r2SCAN predicts that a (101)-oriented surface of Cr2In (space group I4/mmm, No. 139) (slab thickness = 8.6 Å) has a surface energy of 1.8 J/m^2.

PBEsol predicts that a (110)-oriented surface of full-Heusler TiFe2Sn (slab thickness = 4.2 Å) (remark: doubtful) has a surface energy of 2.1 J/m^2.

PBE predicts that the (100) surface of CoCu (space group C2/m) (20.6 Å film) has a surface energy of 1.6 J/m^2.

LDA gives a (100)-oriented surface of FeCoNi (space group C2/m, No. 12) (slab thickness = 17.8 Å) a surface energy of 2.5 J/m^2.

r2SCAN predicts that a (11-20)-oriented surface of NbWMo (space group P3m1, No. 156) (slab thickness = 11.2 Å) (remark: doubtful: it includes the strain energy of another functional's geometry) has a surface energy of 2.9 J/m^2.

LDA predicts that the (010) surface of NiSi (space group Pmmn) (8.1 Å film) (remark: doubtful: it includes the strain energy of another functional's geometry) has a surface energy of 2.0 J/m^2.

PET-OMat-S (machine-learned potential) gives a (110)-oriented surface of InCo (space group Pm-3m, No. 221) (slab thickness = 4.3 Å) a surface energy of 1.0 J/m^2.

SevenNet-l3i5 (machine-learned potential) gives the (10-10) surface of AuCu3Sn4 (space group P-3m1) (7.2 Å film) a surface energy of 0.5 J/m^2.

PBEsol gives a (010)-oriented surface of ordered Hf0.5Ti0.5O2 (space group Pc, No. 7) (slab thickness = 10.0 Å) (remark: doubtful: it includes the strain energy of another functional's geometry) a surface energy of 1.6 J/m^2.

PBE predicts that a (111)-oriented surface of L12 TiPd3 (slab thickness = 8.9 Å) (remark: doubtful: it includes the strain energy of another functional's geometry) has a surface energy of 1.6 J/m^2.

PBE+D4 gives the (110) surface of zinc-blende AlAs (space group F-43m) (10.1 Å film) (remark: doubtful: it includes the strain energy of another functional's geometry) a surface energy of 1.0 J/m^2.

WC gives the (001) surface of TlCl (space group Fm-3m) (16.3 Å film) (remark: doubtful: it includes the strain energy of another functional's geometry) a surface energy of 0.1 J/m^2.

PBE gives the (11-20) surface of GaAl3P2Sb2 (space group R3m) (4.2 Å film) a surface energy of 0.4 J/m^2.

PET-OMAD-S (machine-learned potential) predicts that a (100)-oriented surface of ordered Zr0.5Ti0.5Si (space group Pmn2_1, No. 31) (slab thickness = 5.6 Å) has a surface energy of 2.0 J/m^2.

PBEsol gives the (11-20) surface of MnTiAsSb (space group P3m1) (7.5 Å film) (remark: doubtful: it includes the strain energy of another functional's geometry) a surface energy of 1.3 J/m^2.

RPBE gives a (010)-oriented surface of Ba2LaTaO6 (space group C2/m, No. 12) (slab thickness = 12.1 Å) (remark: doubtful: it includes the strain energy of another functional's geometry) a surface energy of 0.9 J/m^2.

PBE gives the (110) surface of Ru2HgSi (space group P4/mmm) (4.1 Å film) (remark: doubtful: it includes the strain energy of another functional's geometry) a surface energy of 1.5 J/m^2.

PET-OMat-S (machine-learned potential) predicts that a (0001)-oriented surface of ordered W0.75Mo0.25 (space group R-3m, No. 166) (slab thickness = 3.7 Å) has a surface energy of 3.2 J/m^2.

PBEsol predicts that a (100)-oriented surface of HfSnO4 (space group Cmmm, No. 65) (slab thickness = 10.2 Å) has a surface energy of 1.1 J/m^2.

PET-OMat-S (machine-learned potential) gives the (0001) surface of dhcp Co (space group P63/mmc) (13.9 Å film) a surface energy of 2.1 J/m^2. When Co (Fm-3m) is measured, the mean surface energy is 2.282 J/m² (high temperature, near melting point).

PET-OMAD-S (machine-learned potential) gives a (11-20)-oriented surface of TaNbC (space group P3m1, No. 156) (slab thickness = 6.3 Å) a surface energy of 3.4 J/m^2.

PBEsol gives the (001) surface of HfGeO4 (space group I41/a) (10.6 Å film) (remark: doubtful: it includes the strain energy of another functional's geometry) a surface energy of 1.3 J/m^2.

LDA predicts that a (100)-oriented surface of In2GaN3 (space group Cmc2_1, No. 36) (slab thickness = 5.2 Å) (remark: doubtful: it includes the strain energy of another functional's geometry) has a surface energy of 1.8 J/m^2.

LDA predicts that a (010)-oriented surface of TiMoCu2 (space group Pmn2_1, No. 31) (slab thickness = 9.6 Å) (remark: doubtful: it includes the strain energy of another functional's geometry) has a surface energy of 1.6 J/m^2.